Computed values

Compound; Space group; System; Theory; Remark; Result; observed
gallium scandium nitride (Ga₅ScN₆); #25; -; GGA-PBEsol; -; "hole mass (harmonic mean over directions) 0.486 m_e; shear modulus (Hill average) 82.23 GPa; Young's modulus (Hill average) 213.7 GPa; Poisson's ratio (Hill average) 0.299; longitudinal speed of sound in a polycrystal 7.169 km/s"; -
Sr2AsI; R-3m; -; GLLB-SC; -; hole mass (harmonic mean over directions) 0.807 m_e; -
C₅H₄F₂OS₂; #15; +1.5% biaxial strain in the (100) plane, other dimensions held; r²SCAN+D3(BJ); doubtful; hole mass (harmonic mean over directions) 3.910 m_e; -
Sc3IrO6; R-3; -0.5% biaxial strain in the (0001) plane; GGA-PBEsol; doubtful; hole mass (harmonic mean over directions) 2.272 m_e; -
CdKPS₄; #82; -; TASK; doubtful; hole mass (harmonic mean over directions) 3.646 m_e; -
Mg4ZnSeTe4; Cm; +2.25% biaxial strain in the (001) plane, other dimensions held; r²SCAN; doubtful; hole mass (harmonic mean over directions) 0.454 m_e; -
B₈P₆SbAs; #38; -1.2% uniaxial strain along [001]; GLLB-SC; -; hole mass (harmonic mean over directions) 0.292 m_e; -
Li2BaGeO4; I-42m; -; GGA-PBEsol; doubtful; hole mass (harmonic mean over directions) 1.159 m_e; -
strontium calcium molybdenum nitride (SrCa₂MoN₄); #31; at 2 GPa; GGA-PBEsol; doubtful; hole mass (harmonic mean over directions) 1.872 m_e; -
barium lanthanum tantalum oxide (Ba₂LaTaO₆); #148; -0.5% biaxial strain in the (11-20) plane; GGA-PBEsol; doubtful: the cells may differ in a second way, such as a distortion that only some of them made, so their differences needn't come from the stated change; "hole mass (harmonic mean over directions) 1.469 m_e; energy relative to the unstrained cell 0.084 meV/atom; mean in-plane stress, positive in tension -0.702 GPa"; -
tungsten molybdenum oxide (WMoO₆); #160; -0.5% biaxial strain in the (0001) plane; vdW-DF-C09; -; hole mass (harmonic mean over directions) 1.580 m_e; -
silver gallium sulfide (AgGaS₂); #156; -1.5% uniaxial strain along [11-20]; SCAN+rVV10; -; "hole mass (harmonic mean over directions) 0.694 m_e; energy relative to the unstrained cell 0.163 meV/atom; uniaxial stress, positive in tension 1.268 GPa"; -
GeH₃Cl; #36; at 1 GPa; r²SCAN+D3(BJ)-ATM; doubtful; hole mass (harmonic mean over directions) 1.227 m_e; -
AlBN₂; #160; -; SCAN; doubtful; hole mass (harmonic mean over directions) 0.660 m_e; -
silver tantalum oxide (AgTaO₃); #12; at 3 GPa; SCAN; doubtful; hole mass (harmonic mean over directions) 1.328 m_e; -
CsTlIn2ICl3; P1; P1 order with 45% unlike pairs; r²SCAN; doubtful; hole mass (harmonic mean over directions) 1.596 m_e; -
CFN; #44; -; DFT-LDA; doubtful; hole mass (harmonic mean over directions) 2.997 m_e; -
W₃Se₃S₂Te; #8; +6.75% shear strain between [100] and [010]; r²SCAN+rVV10; -; "hole mass (harmonic mean over directions) 0.844 m_e; median energy of the optical transitions 4.301 eV"; -
magnesium aluminum selenide (MgAl₂Se₄); #166; -; r²SCAN+D3(BJ); -; hole mass (harmonic mean over directions) 0.795 m_e; -
lead tin sulfide (PbSnS₂); #38; -1% biaxial strain in the (001) plane; r²SCAN; doubtful; hole mass (harmonic mean over directions) 0.209 m_e; -
tetragonal HfSrO₃; -; +1.5% uniaxial strain along [110], other dimensions held; r²SCAN; doubtful: two programs disagree under PBEsol; hole mass (harmonic mean over directions) 2.163 m_e; -
cadmium hafnium titanium oxide (Cd₂HfTiO₆); #146; -3% uniaxial strain along [0001]; HSE; doubtful; hole mass (harmonic mean over directions) 1.436 m_e; -
8H-ZnS; -; +2.4% biaxial strain in the (11-20) plane, other dimensions held; N12; -; hole mass (harmonic mean over directions) 0.485 m_e; unstrained ZnS (phase not stated): hole mass = 0.59 m_e
MoCs₃O₃Cl₃; #146; -; AM05; doubtful; hole mass (harmonic mean over directions) 3.930 m_e; -